DFT results

With HISS, we obtain for LaAgF4 (space group P4/mmm) a mean electron mass of 0.59 electron masses.